RPBE predicts that Mn substituting for Si at the (110) twin boundary in MnP-type NiSi (1.47 solute atoms per nm²) (remark: not checked against measurements) has a segregation energy relative to the equivalent site in bulk NiSi (negative if bound), most stable site of -0.73 eV.